GGA-PBEsol run on Co1 Fe2 Pd2 (I4mm) finished: volume = 13 Å³ per atom
PET-OMAD-S (machine-learned potential) run on Pd2 Se1 Te1 (P-6m2) finished: shear modulus (Hill average) = 13.79 GPa, Young's modulus (Hill average) = 39.84 GPa, elastic constant C11 = 138.8 GPa, elastic constant C12 = 115.2 GPa, elastic constant C13 = 98.40 GPa, elastic constant C33 = 171.3 GPa
r2SCAN meta-GGA run on K6Si2O7 (P21/c), at 4 GPa finished: lattice constant a = 6.272 Å, lattice constant b = 8.728 Å, lattice constant c = 10.55 Å, density = 2.823 g/cm³, mean distance to the nearest neighbour = 2.022 Å, shortest distance from K to its first shell of neighbours = 2.558 Å
GGA-PBEsol run on lutetium niobate (LuNbO4) (P2/c) finished: theoretical smallest direct gap = 3.589 eV
DFT-LDA run on Ge2 Pb1 Si1 (Pmm2), on the lattice of SnSiGe2 (remark: doubtful) finished: density of states within about 0.2 eV of the Fermi level = 0.074 states/eV per atom
PET-OMat-S (machine-learned potential) run on Sc2YN3 (I4/mmm), +1.6% biaxial strain in the (001) plane finished: volume = 13 Å³ per atom
MACE-MPA-0 (machine-learned potential) run on Ir4In5Ga3 (P-43m) finished: volume = 20 Å³ per atom
GGA-PBEsol run on C3 Si1 (Imm2) finished: volume = 8 Å³ per atom
GGA-PBEsol run on VHf (Pm-3m) (remark: not the ground state) finished: density of states within about 0.2 eV of the Fermi level = 1.621 states/eV per atom, mean Fermi velocity = 3.287 10⁵ m/s, spin polarisation near the Fermi level = -16.54 %, shear modulus (Hill average) = 25.29 GPa, Young's modulus (Hill average) = 70.23 GPa, elastic constant C11 = 132.1 GPa
PET-OMat-S (machine-learned potential) run on Ag2 Au3 Pt1 (P4mm) (remark: without LO-TO splitting) finished: highest zone-center phonon = 165 cm⁻¹
rSCAN run on C2 Na2 Pd1 (P-3m1), at 2.5 GPa (remark: doubtful) finished: hole mass (harmonic mean over directions) = 1.638 m_e
GGA-PBE run on Fe3Ni5 (Pmm2), +1% biaxial strain in the (001) plane, other dimensions held finished: mean distance to the nearest neighbour = 2.499 Å, shortest distance from Ni to its first shell of neighbours = 2.484 Å, longest distance from Ni to its first shell of neighbours = 2.588 Å
DFT-LDA run on Al1 Ce1 Cu3 Ga1 (P2/m), +1.2% biaxial strain in the (010) plane finished: longest distance from Al to its first shell of neighbours = 2.632 Å, strain normal to the (010) plane = -0.850 %
GGA-PBEsol run on gamma′-tetranickel nitride, +0.5% biaxial strain in the (110) plane finished: density of states within about 0.2 eV of the Fermi level = 1.536 states/eV per atom, spin polarisation near the Fermi level = -47.44 %, largest spin moment on one atom = 0.664 μB, energy relative to the unstrained cell = 0.343 meV/atom, mean in-plane stress, positive in tension = 1.477 GPa
GGA-PBEsol run on Al1 As3 P4 Sb6 (R3m) finished: formation energy = 0.1 eV per atom
GGA-PBEsol run on TiTaNb2N4 (P3m1), on the lattice of ZrTaNb2N4 finished: density of states within about 0.2 eV of the Fermi level = 0.284 states/eV per atom